DFT results

crystal, case, method, remark, migration volume (positive if pressure raises the barrier) [Å3], "dE_m/dε for in-plane biaxial strain, (001) plane (ε > 0 in tension, min. over orientations) [meV/%]", "strain derivative of the migration barrier for biaxial strain in the (001) plane (tensile positive), maximum over orientations [meV/%]", "lower limit over orientations of the slope of hopping barrier versus tensile strain, uniaxial loading along [110] [meV/%]", "(∂E_m/∂ε)_max over orientations, uniaxial stress along [110], tension positive [meV/%]"
zinc blende ZnS, "As interstitial migration, path: the lowest for long-range travel, charge -1", HSE06, a rival form or path lies close; not checked against measurements, -4.0, -37, 119, -19, 87
fluorite calcium difluoride, "Al interstitial migration, path: the lowest for long-range travel, charge +1", HSE06, a rival form or path lies close; not checked against measurements, 3.3, -45, -15, -92, 69
zinc blende indium monophosphide, "migration of the Ca_{In}–V_{In} pair, path: the lowest for long-range travel, charge -4", r2SCAN, the pair may not be bound; a rival form or path lies close; this method missed its lab check, -4.5, -41, 103, -24, 90